Task: estimate the WC result for the (001) facet of tetragonal CeScSi (I4/mmm) (7.8 Å film) (remark: doubtful: it includes the strain energy of another functional's geometry).
Answer: surface formation energy 0.91 J m-2

Q: What does HSE06 give for the (101) facet of tetragonal Ti<sub>3</sub>Ru<sub>2</sub>Pt (P4/mmm) (5.9 Å film) (remark: doubtful: it includes the strain energy of another functional's geometry)?
A: The surface formation energy is 2.57 J m-2.

Task: estimate the PBEsol result for the (001) facet of orthorhombic Ti<sub>5</sub>MnPt<sub>6</sub> (Immm) (11.8 Å film).
Answer: surface formation energy 2.45 J m-2

Q: What does rVV10 give for the (100) facet of tetragonal MgLa<sub>2</sub>Co<sub>2</sub> (P4/mbm) (10.9 Å film) (remark: doubtful: it includes the strain energy of another functional's geometry)?
A: The surface formation energy is 1.06 J m-2.

Q: What does HISS+SOC give for the (010) facet of orthorhombic BaS<sub>3</sub> (Aea2) (8.6 Å film) (remark: doubtful: it includes the strain energy of another functional's geometry)?
A: The surface formation energy is 0.24 J m-2.

Q: What does WC give for the (11-20) surface of HfZrB4 (P6/mmm) (6.3 Å film) (remark: doubtful: it includes the strain energy of another functional's geometry)?
A: The surface formation energy is 3.80 J m-2.

Task: estimate the r2SCAN+rVV10 result for the (010) facet of orthorhombic Mg<sub>2</sub>Cd<sub>3</sub>S<sub>4</sub>Se (Imm2) (8.2 Å film) (remark: doubtful: it includes the strain energy of another functional's geometry).
Answer: surface formation energy 0.61 J m-2

Q: What does HSE06 give for the (101) facet of tetragonal Ti<sub>5</sub>In<sub>4</sub>Al (P4/mmm) (8.7 Å film) (remark: doubtful: it includes the strain energy of another functional's geometry)?
A: The surface formation energy is 1.72 J m-2.

Task: estimate the MACE-MPA-0 (machine-learned potential) result for the (100) facet of tetragonal MgMnGe (P4/nmm) (9.6 Å film).
Answer: surface formation energy 1.07 J m-2

Task: estimate the SevenNet-0 (machine-learned potential) result for the (11-20) surface of MnFe4Co (P3m1) (4.9 Å film).
Answer: surface formation energy 2.13 J m-2

Q: What does r2SCAN give for the (110) facet of monoclinic Ba<sub>3</sub>Pd<sub>2</sub>Ge<sub>4</sub> (C2/m) (11.9 Å film)?
A: The surface formation energy is 0.75 J m-2.

Q: What does optB88-vdW give for the (010) facet of orthorhombic Sc<sub>2</sub>Ru<sub>3</sub>Al (Cmmm) (19.7 Å film) (remark: doubtful: it includes the strain energy of another functional's geometry)?
A: The surface formation energy is 2.07 J m-2.